Simulation summary

Formula; Symmetry; Method; Result
RbNaPb2Sb2; Cm; PET-MAD-S 1.6 (machine-learned potential); "isotropic shear modulus μ (Hill approximation) 12.43 GPa; Young's modulus E in the Hill approximation 31.14 GPa; Poisson's ratio (Hill) 0.252; longitudinal sound speed in the polycrystalline material 2.545 km s⁻¹; transverse elastic wave velocity in the polycrystal 1.464 km s⁻¹; elastic-constant Debye temperature TD 145.8 K"
rhombohedral Ba4SrCa3Te8; R-3m, No. 166; PET-MAD-S 1.6 (machine-learned potential); "isotropic shear modulus μ (Hill approximation) 20.29 GPa; Young's modulus E in the Hill approximation 51.08 GPa; elastic constant C11 60.17 GPa; elastic constant C12 19.81 GPa; elastic constant C13 25.33 GPa; elastic constant C33 55.89 GPa"
trigonal Ta3Cu2Al3; P3m1, No. 156; PET-OMAD-S (machine-learned potential); "isotropic shear modulus μ (Hill approximation) 47.70 GPa; Young's modulus E in the Hill approximation 126.9 GPa; elastic constant C11 198.9 GPa; elastic constant C12 127.7 GPa; elastic constant C13 50.35 GPa; elastic constant C33 264.7 GPa"
rhombohedral Rb5CuBi2; R-3m, No. 166; PBEsol; "isotropic shear modulus μ (Hill approximation) 4.69 GPa; Young's modulus E in the Hill approximation 12.63 GPa; elastic constant C11 25.98 GPa; elastic constant C12 10.98 GPa; elastic constant C13 3.49 GPa; elastic constant C33 35.02 GPa"
triclinic Cd2Hg4SeS5; P1, No. 1; MACE-MPA-0+D3(BJ) (machine-learned potential); "isotropic shear modulus μ (Hill approximation) 12.51 GPa; Young's modulus E in the Hill approximation 34.85 GPa; highest Gamma-point phonon wavenumber of the calculated cell 273.3 1/cm; mixing enthalpy with respect to Cc CdHg2Se3 and Cc CdHg2S3 3.000 meV atom⁻¹; Poisson's ratio (Hill) 0.393; longitudinal sound speed in the polycrystalline material 3.269 km s⁻¹"
WRh3; Pm-3m; PET-OMAD-S (machine-learned potential); "isotropic shear modulus μ (Hill approximation) 164.2 GPa; Young's modulus E in the Hill approximation 415.5 GPa; elastic constant C11 464.0 GPa; elastic constant C12 210.0 GPa; elastic constant C44 195.1 GPa; Poisson's ratio (Hill) 0.265"
monoclinic Sr2LaAl2Ge4; C2/m, No. 12; PET-OMAD-S (machine-learned potential); "isotropic shear modulus μ (Hill approximation) 31.97 GPa; Young's modulus E in the Hill approximation 80.50 GPa; highest Gamma-point phonon wavenumber of the calculated cell 308.7 1/cm; mixing enthalpy with respect to C2/m Sr3Al2Ge4 and C2/m La3Al2Ge4 21.66 meV atom⁻¹; Poisson's ratio (Hill) 0.259; longitudinal sound speed in the polycrystalline material 4.327 km s⁻¹"
tetragonal Ti5CuNi2; I4/mmm, No. 139; PBEsol; "isotropic shear modulus μ (Hill approximation) 27.34 GPa; Young's modulus E in the Hill approximation 77.26 GPa; highest Gamma-point phonon wavenumber of the calculated cell 271.2 1/cm; Poisson's ratio (Hill) 0.413; longitudinal sound speed in the polycrystalline material 5.426 km s⁻¹; transverse elastic wave velocity in the polycrystal 2.090 km s⁻¹"
orthorhombic Sr3As2; Immm, No. 71; PBEsol; "isotropic shear modulus μ (Hill approximation) 11.00 GPa; Young's modulus E in the Hill approximation 29.07 GPa; Poisson's ratio (Hill) 0.321; longitudinal sound speed in the polycrystalline material 3.444 km s⁻¹; transverse elastic wave velocity in the polycrystal 1.768 km s⁻¹; elastic-constant Debye temperature TD 173.9 K"
wurtzite-derived Zn2PN3; -; PET-OMAD-S (machine-learned potential); "isotropic shear modulus μ (Hill approximation) 92.93 GPa; Young's modulus E in the Hill approximation 238.7 GPa; Poisson's ratio (Hill) 0.284; longitudinal sound speed in the polycrystalline material 7.546 km s⁻¹; transverse elastic wave velocity in the polycrystal 4.142 km s⁻¹; elastic-constant Debye temperature TD 629.6 K"
orthorhombic VMo; Pmmn, No. 59; PET-OMat-S (machine-learned potential); "isotropic shear modulus μ (Hill approximation) 62.59 GPa; Young's modulus E in the Hill approximation 171.1 GPa; Poisson's ratio (Hill) 0.366"
trigonal BaCaAg2As2; P-3m1, No. 164; PBEsol; "isotropic shear modulus μ (Hill approximation) 33.35 GPa; Young's modulus E in the Hill approximation 83.59 GPa; elastic constant C11 131.6 GPa; elastic constant C12 47.93 GPa; elastic constant C13 31.01 GPa"
CuCo2As2O8; P-1; PBEsol; "isotropic shear modulus μ (Hill approximation) 34.28 GPa; Young's modulus E in the Hill approximation 89.36 GPa; maximum site-projected spin moment 2.587 μB; Poisson's ratio (Hill) 0.303; longitudinal sound speed in the polycrystalline material 4.984 km s⁻¹; transverse elastic wave velocity in the polycrystal 2.647 km s⁻¹"
orthorhombic KAgCO3; Pcca, No. 54; PBEsol; "isotropic shear modulus μ (Hill approximation) 18.04 GPa; Young's modulus E in the Hill approximation 46.61 GPa; Poisson's ratio (Hill) 0.292"
geikielite (MgTiO3); -; r2SCAN; "isotropic shear modulus μ (Hill approximation) 96.77 GPa; Young's modulus E in the Hill approximation 246.6 GPa; elastic constant C11 349.0 GPa; elastic constant C12 147.5 GPa; elastic constant C13 94.36 GPa; elastic constant C33 286.5 GPa"
cubic LiSr4Ta3O12; Im-3m, No. 229; MACE-MPA-0 (machine-learned potential); "isotropic shear modulus μ (Hill approximation) 76.99 GPa; Young's modulus E in the Hill approximation 192.2 GPa; elastic constant C11 237.8 GPa; elastic constant C12 71.77 GPa; elastic constant C44 73.23 GPa; Poisson's ratio (Hill) 0.248"
Hf4AuZnN2; P-6m2; PET-MAD-S 1.6 (machine-learned potential); "isotropic shear modulus μ (Hill approximation) 81.25 GPa; Young's modulus E in the Hill approximation 206.0 GPa; elastic constant C11 269.6 GPa; elastic constant C12 79.70 GPa; elastic constant C13 100.3 GPa; elastic constant C33 233.2 GPa"
Cu2Pt3Ag4; Imm2; MACE-MPA-0 (machine-learned potential); "isotropic shear modulus μ (Hill approximation) 41.66 GPa; Young's modulus E in the Hill approximation 112.8 GPa; highest Gamma-point phonon wavenumber of the calculated cell 170.7 1/cm; mixing enthalpy with respect to I4/mmm Pt5Ag4 and I4/mmm Cu5Ag4 -39.02 meV atom⁻¹; Poisson's ratio (Hill) 0.355; longitudinal sound speed in the polycrystalline material 3.728 km s⁻¹"
triclinic Al3Ga5P4As4; P-1, No. 2; PET-OMat-S (machine-learned potential); "isotropic shear modulus μ (Hill approximation) 17.93 GPa; Young's modulus E in the Hill approximation 48.83 GPa; highest Gamma-point phonon wavenumber of the calculated cell 316.1 1/cm; Poisson's ratio (Hill) 0.362; longitudinal sound speed in the polycrystalline material 4.138 km s⁻¹; transverse elastic wave velocity in the polycrystal 1.924 km s⁻¹"
H4NCl; P-43m; vdW-DF3-opt2; "isotropic shear modulus μ (Hill approximation) 15.61 GPa; Young's modulus E in the Hill approximation 39.59 GPa; elastic constant C11 48.76 GPa; elastic constant C12 18.30 GPa; elastic constant C44 15.87 GPa; Poisson's ratio (Hill) 0.268"
cubic MgHfPtPd; F-43m, No. 216; PET-OMat-S (machine-learned potential); "isotropic shear modulus μ (Hill approximation) 38.46 GPa; Young's modulus E in the Hill approximation 105.8 GPa; elastic constant C11 171.9 GPa; elastic constant C12 126.8 GPa; elastic constant C44 55.03 GPa; Poisson's ratio (Hill) 0.376"
CuAlSeS; Cc; PET-OMat-S (machine-learned potential); "isotropic shear modulus μ (Hill approximation) 31.42 GPa; Young's modulus E in the Hill approximation 82.38 GPa; highest Gamma-point phonon wavenumber of the calculated cell 413.1 1/cm; Poisson's ratio (Hill) 0.311; longitudinal sound speed in the polycrystalline material 5.276 km s⁻¹; transverse elastic wave velocity in the polycrystal 2.762 km s⁻¹"
monoclinic WGaSe4; C2/m, No. 12; r2SCAN; "isotropic shear modulus μ (Hill approximation) 28.05 GPa; Young's modulus E in the Hill approximation 72.27 GPa; Poisson's ratio (Hill) 0.288; longitudinal sound speed in the polycrystalline material 3.625 km s⁻¹; transverse elastic wave velocity in the polycrystal 1.977 km s⁻¹; elastic-constant Debye temperature TD 234.4 K"
monoclinic Ba4SbBr5; C2/m, No. 12; PET-MAD-S 1.6 (machine-learned potential); "isotropic shear modulus μ (Hill approximation) 7.94 GPa; Young's modulus E in the Hill approximation 21.17 GPa; Poisson's ratio (Hill) 0.333; longitudinal sound speed in the polycrystalline material 2.684 km s⁻¹; transverse elastic wave velocity in the polycrystal 1.345 km s⁻¹; elastic-constant Debye temperature TD 130.8 K"